{"compound": "intermetallic MgAg2", "space_group": "No. 71", "system": "uniaxial strain ∥ [001]: -2.25%", "method": "DFT-r2SCAN", "average volume per atom [Å^3/atom]": 17.6}